With HSE06, we obtain for the (10-10) surface of Ta2CoAl3 (P63/mmc) (4.4 Å film) (remark: doubtful: it includes the strain energy of another functional's geometry) a surface energy of 2.16 J/m².

Calculations on Pb on the Nb site (PbNb) in Cr3Si-type Nb3Al (substituted fraction x = 1/24) with LDA (remark: doubtful: it includes the strain energy of another functional's geometry) yield an energy of substitution of 0.60 eV.

With GGA-PBEsol, we obtain for Al on the Hf site (AlHf) (8-fold site) in Hf5Si3 (P63/mcm, No. 193) (substituted fraction x = 1/20) a DOS within ~0.4 eV of E_F of 0.514 states/eV per atom.

With MS0, we obtain for CrSb3S8 (R-3m, No. 166) a magnetic moment per atom of 0.16 μ_B/atom.